Task: estimate the r²SCAN+rVV10 result for the reaction O-Si(SiCl3)Cl2* + Me2NNH2 → O-Si(SiCl3)Cl(NHNMe2)* + HCl (co-reactant's ligand exchange; following O-H* + Si2Cl6 → O-Si(SiCl3)Cl2* + HCl; the grafted Si is bonded to one O of the surface; SiCl3 = trichlorosilyl) on α-cristobalite SiO2(101) with 4.9 single silanols per nm² (1.63 nm² cell) (remark: not checked against measurements).
Answer: adsorption energy E_ads of the reactant (negative = exothermic) -0.99 eV, reaction energy from separated reactants to separated products -0.04 eV, ΔE from infinitely separated reactants to infinitely separated products for the best of the sites tested -0.14 eV, energy of the adsorbed products relative to the separated reactants, prior to desorption -0.50 eV and energy required to desorb the gaseous product 0.46 eV